Within DFT (r2SCAN), the (101) surface of Sr4SnP (P4/mmm) (8.7 Å film) is found to have a mean NN distance of 3.229 Å, a film thickness measured between the outermost atomic centers of 6.908 Å and a smallest interatomic separation of 3.146 Å.
A (0001)-oriented surface of rhombohedral intermetallic Ti₃Nb₂Al₂ (R3̄m, no. 166) (slab thickness = 6.7 Å) was studied in DFT (r2SCAN), where its mean NN distance equals 2.623 Å, its film thickness measured between the outermost atomic centers equals 5.215 Å and its smallest interatomic separation equals 2.607 Å.
Within DFT (r2SCAN), a (100)-oriented surface of orthorhombic scandium silicide (Sc₃Si) (Pnma, no. 62) (slab thickness = 10.7 Å) is found to have a mean NN distance of 2.716 Å, a film thickness measured between the outermost atomic centers of 9.778 Å and a smallest interatomic separation of 2.646 Å.
Within DFT (PBEsol), a (110)-oriented surface of tetragonal intermetallic Co₂AgAl₃ (P4/mmm, no. 123) (slab thickness = 8.0 Å) is found to have a mean NN distance of 2.465 Å, a film thickness measured between the outermost atomic centers of 6.250 Å and a smallest interatomic separation of 2.352 Å.
Within DFT (PBEsol), a (100)-oriented surface of monoclinic ordered PdGe₀.₅Si₀.₅ (P2₁, no. 4) (slab thickness = 9.8 Å) is found to have a mean NN distance of 2.460 Å, a film thickness measured between the outermost atomic centers of 8.472 Å and a smallest interatomic separation of 2.384 Å.
The (010) surface of Ti3V (Cmcm) (8.4 Å film) was studied in DFT (r2SCAN), where its mean NN distance equals 2.640 Å, its film thickness measured between the outermost atomic centers equals 6.522 Å and its smallest interatomic separation equals 2.615 Å.
A (010)-oriented surface of monoclinic lanthanum zinc silicide (La₂ZnSi) (P2₁/m, no. 11) (slab thickness = 4.1 Å) was studied in DFT (r2SCAN), where its mean NN distance equals 2.811 Å, its film thickness measured between the outermost atomic centers equals 3.302 Å and its smallest interatomic separation equals 2.539 Å.
Within hybrid DFT (HSE06), the (10-10) surface of Cd3SSe2 (P63mc) (11.0 Å film) is found to have a mean NN distance of 2.559 Å, a film thickness measured between the outermost atomic centers of 9.255 Å and a smallest interatomic separation of 2.414 Å.
Within DFT (r2SCAN), a (001)-oriented surface of orthorhombic scandium manganese carbide (Sc₃MnC₃) (Cmcm, no. 63) (slab thickness = 7.0 Å) is found to have a mean NN distance of 1.986 Å, a film thickness measured between the outermost atomic centers of 4.792 Å and a smallest interatomic separation of 1.760 Å.
Within DFT (r2SCAN), the (001) surface of Rh6Zn5B (Immm) (18.4 Å film) is found to have a mean NN distance of 2.434 Å, a film thickness measured between the outermost atomic centers of 16.95 Å and a smallest interatomic separation of 2.228 Å.
Within DFT (r2SCAN), a (110)-oriented surface of FeB-type TiSi (slab thickness = 9.5 Å) is found to have a mean NN distance of 2.446 Å, a film thickness measured between the outermost atomic centers of 8.465 Å and a smallest interatomic separation of 2.351 Å.
Within DFT (r2SCAN), a (110)-oriented surface of cubic intermetallic ZrRuNiIn (F4̄3m, no. 216) (slab thickness = 6.7 Å) is found to have a mean NN distance of 2.649 Å, a film thickness measured between the outermost atomic centers of 4.934 Å and a smallest interatomic separation of 2.576 Å.
A (110) film of WRh (about 8 Å thick ({100} on the underlying cubic axes), with Ni for the outermost Rh) was studied in DFT (PBEsol), where its mean NN distance equals 2.552 Å, its thickness excluding van der Waals radii equals 5.475 Å and its separation between a replacement atom and the closest atom in the rest of the thin film equals 2.536 Å.
A (001)-oriented surface of tetragonal intermetallic HfZrSn (P4/nmm, no. 129) (slab thickness = 7.9 Å) was studied in DFT (r2SCAN), where its mean NN distance equals 2.932 Å, its film thickness measured between the outermost atomic centers equals 4.741 Å and its smallest interatomic separation equals 2.932 Å.
Within DFT (r2SCAN), a (110)-oriented surface of cubic intermetallic MoCo₂Al (Fm3̄m, no. 225) (slab thickness = 4.1 Å) is found to have a mean NN distance of 2.383 Å, a film thickness measured between the outermost atomic centers of 2.311 Å and a smallest interatomic separation of 2.353 Å.
Within DFT (r2SCAN), a (100)-oriented surface of monoclinic chromium phosphide (CrP₂) (C2/m, no. 12) (slab thickness = 10.6 Å) is found to have a mean NN distance of 2.304 Å, a film thickness measured between the outermost atomic centers of 8.919 Å and a smallest interatomic separation of 2.229 Å.